DFT results

A Hf atom (in Br3Hf; bonded to 3 Br, and to 3 O of the surface) of reacted HfBr4 (split into Br3Hf (on Hf and O) and Br (on Hf)) on monoclinic HfO2(-111) hydroxylated to 2.3 bridged and 2.3 terminal OH groups/nm² (coverage 0.76 per nm²) was studied in PBEsol ΔSCF on r2SCAN+rVV10 geometries (remark: not checked against measurements; other products may be lower; less sure for a transition metal in a compound), where its core-level Hf 4f7/2 binding-energy shift (relative to Hf bonded to 4 Br in gaseous HfBr4) equals -1.75 eV.